Calculations on CaAlSi (calcium aluminum silicide) [I41md, No. 109] with r²SCAN yield a ΔE_f of -0.43 eV/atom.